Calculated properties

Task: estimate the r2SCAN result for ordered TaW0.5Mo0.5C2 [Amm2].
Answer: ρ(300 K) 53.0 μΩ·cm

Q: What does r2SCAN give for BaIrRhC2 (barium iridium rhodium carbide) [I-4m2]?
A: The ρ(300 K) is 32.0 μΩ·cm.

Task: estimate the r2SCAN result for intermetallic CaZn2Ag2 [I4/mmm].
Answer: ρ(300 K) 9.8 μΩ·cm

Q: What does r2SCAN give for TiNbSiC [P-6m2] (in the TiNbGaC lattice)?
A: The ρ(300 K) is 31.2 μΩ·cm.

Task: estimate the r2SCAN result for In2AlP3 (indium aluminum phosphide) [P-3m1] (-3% isotropic strain within the (0001) plane).
Answer: ρ(300 K) 47.8 μΩ·cm

Q: What does PBEsol give for SrAgPdSi2 [I-4m2]?
A: The ρ(300 K) is 15.5 μΩ·cm.

Q: What does PBEsol give for intermetallic PdZn [P213]?
A: The ρ(300 K) is 15.7 μΩ·cm.

Task: estimate the r2SCAN result for Ba2Al7Si (barium aluminum silicide) [P-4m2].
Answer: ρ(300 K) 31.1 μΩ·cm

Q: What does PBEsol give for SrY2P (strontium yttrium phosphide) [R-3m]?
A: The ρ(300 K) is 60.2 μΩ·cm.

Task: estimate the r2SCAN result for Ca2AuCu3 [Cm] (on the lattice of Ca2AuZn3).
Answer: ρ(300 K) 12.4 μΩ·cm

Task: estimate the PBEsol result for intermetallic TiAl2 [P2/m].
Answer: ρ(300 K) 20.8 μΩ·cm

Task: estimate the r2SCAN result for intermetallic Zr6PtZn [Pm-3] (remark: doubtful).
Answer: ρ(300 K) 112.3 μΩ·cm

Q: What does r2SCAN give for TiVGe2Si2 [C2] (in the TiNbGe2Si2 lattice)?
A: The ρ(300 K) is 24.6 μΩ·cm.

Task: estimate the r2SCAN result for intermetallic AgCu2Sn [I-4m2].
Answer: ρ(300 K) 7.9 μΩ·cm

Task: estimate the r2SCAN result for intermetallic Mg3PdGa2Al3 [P-62m].
Answer: ρ(300 K) 12.1 μΩ·cm

Task: estimate the r2SCAN result for Pt (platinum) [Fm-3m] (-0.5% isotropic strain within the (110) plane).
Answer: ρ(300 K) 9.8 μΩ·cm
Experimentally, unstrained Pt (Fm-3m) has a resistivity of 10.6 μΩ cm (wire).